reaction MoH2Cp2* → MoHCp2* + H* on Si-terminated tetragonal MoSi2(112) precovered with 4.8 CH3 per nm², surface cell area 1.65 nm² / rev-vdW-DF2 (remark: the surface itself rearranges; the layer rearranges into a higher form than its reference, and a lower one may exist) / Mo-H distance in the transition state (breaking bond) 2.13 Å / magnitude of the transition state's imaginary frequency (rigid slab) 910 cm-1 / net Bader charge on the adsorbate in the transition state -0.06 e / zero-point correction to the forward barrier -0.08 eV